Formula  Symmetry  Case  Theory  E_vac − E_CBM [eV]
HgCdSe₂  P3m1  (112̄0) surface plane, 8.7 Å slab  PBEsol  4.54